Calculated properties

Compound	Space group	System	Theory	Result
PbPtHfO4	I4mm	on the lattice of PbPdHfO4	SCAN	calculated minimum vertical band gap 0.801 eV
RuIr	P4/mmm	+2.25% biaxial strain in the (001) plane, other dimensions held	GGA-PBEsol	D(E) averaged from about 0.2 eV below to about 0.2 eV above E_F 0.972 states/eV per atom; Fermi-surface average of v_F 6.537 10⁵ m/s; strain energy E_s 34.41 meV per atom; average in-plane stress (tensile positive) 17.10 GPa
W7Ta	C2/m	-	PET-OMat-S (machine-learned potential)	heat of formation -0.1 eV per atom
SrGa2ZrO6	R32	-	GGA-PBEsol	length of lattice vector a 5.427 angstrom; c-axis lattice parameter 13.03 angstrom; ρ_calc 6.210 g cm⁻³; mean NN distance 2.012 angstrom